With r2SCAN, we obtain for orthorhombic Pd2Tl (space group Pnma, #62) a colour CIELAB (L*) of 81, a colour CIELAB (a*) of 1, a colour CIELAB (b*) of 5 and a colour CIELAB (C*) of 5.
Calculations on monoclinic Zr3Cu2Al4 (space group C2/m, #12) with r2SCAN yield a colour CIELAB (L*) of 74, a colour CIELAB (a*) of 0.00, a colour CIELAB (b*) of 6 and a colour CIELAB (C*) of 6.
With r2SCAN, we obtain for tetragonal Ca4Ag2N (space group I41/amd, #141) a colour CIELAB (L*) of 73, a colour CIELAB (a*) of -5, a colour CIELAB (b*) of 0.00 and a colour CIELAB (C*) of 5.
Calculations on tetragonal HfTi2Nb (space group P4/mmm, #123) with r2SCAN yield a colour CIELAB (L*) of 75, a colour CIELAB (a*) of 4, a colour CIELAB (b*) of 0.00 and a colour CIELAB (C*) of 4.
With r2SCAN, we obtain for ZrTiCS (space group P-3m1) a colour CIELAB (L*) of 72, a colour CIELAB (a*) of 3, a colour CIELAB (b*) of 10 and a colour CIELAB (C*) of 10.
Calculations on orthorhombic Zr2PdZn3 (space group Fmmm, #69) with r2SCAN yield a colour CIELAB (L*) of 83, a colour CIELAB (a*) of 1, a colour CIELAB (b*) of 5 and a colour CIELAB (C*) of 5.
With r2SCAN, we obtain for La2YAu (space group Imm2) a colour CIELAB (L*) of 82, a colour CIELAB (a*) of -1, a colour CIELAB (b*) of 1 and a colour CIELAB (C*) of 2.
With r2SCAN+rVV10, we obtain for monoclinic SrCaLa2Se4 (space group P2/m, #10) a colour CIELAB (L*) of 42, a colour CIELAB (a*) of 9, a colour CIELAB (b*) of 5 and a colour CIELAB (C*) of 10.
Calculations on triclinic Rh3IrCu (space group P-1, #2) with r2SCAN yield a colour CIELAB (L*) of 91, a colour CIELAB (a*) of 0.00, a colour CIELAB (b*) of 3 and a colour CIELAB (C*) of 3.
Calculations on tetragonal Zr2CuAu (space group P4mm, #99) with r2SCAN yield a colour CIELAB (L*) of 79, a colour CIELAB (a*) of 0.00, a colour CIELAB (b*) of -4 and a colour CIELAB (C*) of 4.
Calculations on monoclinic Ba2Mg6In (space group C2/m, #12) with r2SCAN yield a colour CIELAB (L*) of 85, a colour CIELAB (a*) of 0.00, a colour CIELAB (b*) of 1 and a colour CIELAB (C*) of 1.
Calculations on tetragonal CaRhCuSi2 (space group I-4m2, #119) with r2SCAN yield a colour CIELAB (L*) of 76, a colour CIELAB (a*) of 7, a colour CIELAB (b*) of 17 and a colour CIELAB (C*) of 18.
Calculations on rhombohedral K2Pd3As (space group R-3m, #166) with r2SCAN yield a colour CIELAB (L*) of 70, a colour CIELAB (a*) of -1, a colour CIELAB (b*) of -2 and a colour CIELAB (C*) of 2.
Calculations on trigonal Rh7Pt2 (space group P-31m, #162) with r2SCAN yield a colour CIELAB (L*) of 92, a colour CIELAB (a*) of -1, a colour CIELAB (b*) of 3 and a colour CIELAB (C*) of 3.
With r2SCAN, we obtain for trigonal Y2AgAu3 (space group P-3m1, #164) a colour CIELAB (L*) of 79, a colour CIELAB (a*) of -2, a colour CIELAB (b*) of 12 and a colour CIELAB (C*) of 12.
With r2SCAN, we obtain for tetragonal Ti4MnIr3 (space group I4/mmm, #139) a colour CIELAB (L*) of 81, a colour CIELAB (a*) of -4, a colour CIELAB (b*) of 0.00 and a colour CIELAB (C*) of 4.
Calculations on tetragonal Ba2MgAu4Ga3 (space group P-4m2, #115) with r2SCAN yield a colour CIELAB (L*) of 84, a colour CIELAB (a*) of -2, a colour CIELAB (b*) of 2 and a colour CIELAB (C*) of 3.
With r2SCAN, we obtain for orthorhombic Mg7Ag2Zn2 (space group Imm2, #44) a colour CIELAB (L*) of 94, a colour CIELAB (a*) of -1, a colour CIELAB (b*) of 0.00 and a colour CIELAB (C*) of 1.
Calculations on tetragonal ZrCo2Cu (space group P4/mmm, #123) with r2SCAN yield a colour CIELAB (L*) of 83, a colour CIELAB (a*) of 0.00, a colour CIELAB (b*) of 1 and a colour CIELAB (C*) of 1.
Calculations on tetragonal VNi6Zn (space group P4/mmm, #123) with r2SCAN yield a colour CIELAB (L*) of 88, a colour CIELAB (a*) of -1, a colour CIELAB (b*) of 2 and a colour CIELAB (C*) of 3.
Calculations on La2Ir3PdAl4 (space group P-4m2) with r2SCAN yield a colour CIELAB (L*) of 77, a colour CIELAB (a*) of 1, a colour CIELAB (b*) of -4 and a colour CIELAB (C*) of 4.
Calculations on rhombohedral Ca2La3 (space group R-3m, #166) with r2SCAN yield a colour CIELAB (L*) of 85, a colour CIELAB (a*) of 1, a colour CIELAB (b*) of 1 and a colour CIELAB (C*) of 1.
With r2SCAN, we obtain for tetragonal Sr2Cu3InGa4 (space group P-4m2, #115) a colour CIELAB (L*) of 83, a colour CIELAB (a*) of -2, a colour CIELAB (b*) of 14 and a colour CIELAB (C*) of 14.
Calculations on cubic NbCoCuAl (space group F-43m, #216) with r2SCAN yield a colour CIELAB (L*) of 77, a colour CIELAB (a*) of 4, a colour CIELAB (b*) of 3 and a colour CIELAB (C*) of 5.
With r2SCAN+rVV10, we obtain for trigonal GaSb4Te7 (space group P-3m1, #164) a colour CIELAB (L*) of 86, a colour CIELAB (a*) of -1, a colour CIELAB (b*) of -4 and a colour CIELAB (C*) of 4.
With r2SCAN, we obtain for tetragonal Hf3Ru2Cu (space group P4/mmm, #123) a colour CIELAB (L*) of 76, a colour CIELAB (a*) of -1, a colour CIELAB (b*) of 5 and a colour CIELAB (C*) of 5.
Calculations on hexagonal Zr4AsN3 (space group P63/mmc, #194) with r2SCAN yield a colour CIELAB (L*) of 87, a colour CIELAB (a*) of -2, a colour CIELAB (b*) of 10 and a colour CIELAB (C*) of 10.
With r2SCAN, we obtain for Mg7Ga5 (space group C2/m) a colour CIELAB (L*) of 94, a colour CIELAB (a*) of 0.00, a colour CIELAB (b*) of 0.00 and a colour CIELAB (C*) of 0.00.
Calculations on cubic ScHfRuRh (space group F-43m, #216) with r2SCAN yield a colour CIELAB (L*) of 73, a colour CIELAB (a*) of 0.00, a colour CIELAB (b*) of 8 and a colour CIELAB (C*) of 8.
Calculations on orthorhombic MgAuZn (space group Cmcm, #63) with r2SCAN yield a colour CIELAB (L*) of 88, a colour CIELAB (a*) of -4, a colour CIELAB (b*) of 5 and a colour CIELAB (C*) of 7.
With r2SCAN, we obtain for Ca2Mg3Au2 (space group C2/m) a colour CIELAB (L*) of 88, a colour CIELAB (a*) of -1, a colour CIELAB (b*) of 2 and a colour CIELAB (C*) of 3.
Calculations on hexagonal PaHCl2 (space group P63/mmc, #194) with r2SCAN+rVV10 yield a colour CIELAB (L*) of 31, a colour CIELAB (a*) of 11, a colour CIELAB (b*) of -11 and a colour CIELAB (C*) of 15.